formula & space group & functional & theoretical band gap E$_g$ [eV] \\
\hline
GaAsSeS3 & P1 & HSE06 & 2.29 \\
AgPd(BF4)2 & C2/m & HSE06 & 3.37 \\
Ag3TeSe3Br & R3m & HSE06 & 1.66 \\
Ni$_3$Rh$_2$ & I4/mmm, tetragonal & r²SCAN & 0.00 \\
Ca$_2$YbCu$_2$O$_4$Cl$_2$ & I4/mmm, tetragonal & HSE06 & 0.00 \\
Li2NiSn3O8 & R-3m & HSE06 & 3.54 \\
LiCuSe & Pnma, orthorhombic & HSE06 & 1.74 \\
K$_3$Ca$_2$PtO$_6$ & C2/m, monoclinic & HSE06 & 0.98 \\
Ca$_2$CuNSe & P4/mmm, tetragonal & HSE06 & 1.46 \\
V3AsSe3 & P63/m & HSE06 & 0.00 \\
VFeCoRu & Pmmm, orthorhombic & HSE06 & 0.00 \\
TiTcRhGe & F-43m, cubic & HSE06 & 0.61 \\
He2CaZrF6 & Fm-3m & HSE06 & 9.25 \\
SbAs$_2$P & P4mm, tetragonal & r²SCAN & 0.00 \\
PtAuTeO$_6$ & C2/c, monoclinic & r²SCAN & 0.58 \\
CsBr$_3$ & Pnma, orthorhombic & HSE06 & 3.27 \\